First-principles data

Calculations on zinc on the tungsten sublattice at the γus configuration for (110) slip by 1/2[1-11] in W in Im-3m, No. 229 with PBEsol on r²SCAN geometries (remark: not checked against measurements; the reference site may not be converged) yield an E_seg at the site nearest the fault plane, negative for binding of -0.709 eV.
With PBEsol on r²SCAN geometries, we obtain for S on Re's site at the I2 stacking fault on (0001) in Re in P63/mmc (remark: not checked against measurements; the reference site may not be converged; a lower structure may be missing) an E_seg at the site nearest the fault plane, negative for binding of 0.263 eV and a ΔE_seg (most favorable site near the fault, negative = segregation favored) of -0.076 eV.